Calculated properties

Ba2AlGa3O8 (P3) / DFT-PBEsol / enthalpy of formation: -2.45 eV atom⁻¹
CaNiSiGe2 (#107), (100) surface, d_slab = 8.4 Å / DFT (LDA) / work function φ: 4.24 eV
Ga3NPAs (#156) / DFT-r2SCAN / unit-cell edge length a: 3.702 Å / c: 18.10 Å
RuWO5 (Pmma) / mBEEF (remark: doubtful: it includes the strain energy of another functional's geometry) / enthalpy of formation: -1.70 eV atom⁻¹
K2CaBr4 (C2/m) / DFT (LDA) / transverse elastic wave velocity in the polycrystal: 1.718 km/s / Debye temperature derived from elastic moduli: 183.2 K
Ca2TeCl2 (#164) / HSE03 / calculated band-gap energy: 3.37 eV
scheelite-type EuMoO4 / DFT-HSE06 / total magnetic moment per atom: 1.17 Bohr magnetons per atom
Ta3Ti2VC6 (#2), Sn replacing Ta (site 2 of 2), 1/6 substitution / DFT-HSE06 / density of states N(E) averaged over approximately EF ± 0.4 eV: 0.297 states/eV per atom